compound, space group, method, In5P2Sb3–Ga5P2Sb3 mixing energy (Imm2 endmembers as reference) [meV/atom]
In2Ga3P2Sb3, Imm2, PET-MAD-S 1.6 (machine-learned potential), -3.103